First-principles data

Formula & Case & Functional & Remark & Result \\
\hline
a Si dangling bond (backed by one Ge, one O and one Si) near the interface of HfO2/SiO2 on Si0.75Ge0.25(001) strained to Si & 0.6 Å into the Si0.75Ge0.25 from interface 1, the upper (001) face of Si0.75Ge0.25 against SiO2, total charge 0, reaction: Si• + H2S → Si-SH + H & LC-ωPBE & one path at one site in one model; the released atom ends up bonded, not free; an end point may not be fully relaxed; the path dips below its end; not checked against measurements & reaction energy, ΔE 0.16 eV \\
interstitial H in amorphous In-Ga-Zn-O with an In:Ga:Zn atomic ratio of 1:1:2 & E_F = E_CBM, μ = ½E(H2) & HSE06 (relaxed in HSE06) & a learned potential made the glass; not checked against measurements & root-mean-square deviation of the formation energy from its site average, charge +1 0.22 eV; SD over sites of the formation energy E_f in the -1 charge state (non-hydride configurations excluded at -1) 0.28 eV \\